Computed values

[r2SCAN+D3(BJ)-ATM] ZrSeTe, I substituting for Se in a sheet, 1 in 12 (remark: doubtful): substitution energy = 0.32 eV
[r2SCAN+D3(BJ)] Sr2Pt3PdAl4 in P-4m2, neutral Al vacancy (site 1 of 3), 30-atom cell, from the pure elements: formation energy = 2.17 eV